crystal & case & theory & remark & O 1s core-level binding energy shift relative to the O average in the defect-free film [eV] \\
\hline
am-InGaZnO$_{4}$ & O atom (neighbours Ga at 1.94 Å (which has 6 O), Ga at 1.96 Å (5 O), Ga at 1.97 Å (5 O), Zn at 2.25 Å (4 O); 3.95 Å from the defect) at interstitial H (charge -1; as H on metal; nearest metals Ga at 1.7 Å, Zn at 1.7 Å, Ga at 3.0 Å, In at 3.3 Å and Ga at 3.4 Å) & LAK ΔSCF on r2SCAN geometries & not checked against measurements; a learned potential made the glass; the structure isn't a minimum in HSE06; usually not the lowest form at this charge; without the cell's charged background, about 0.2 eV higher per unit of positive charge & -0.02 \\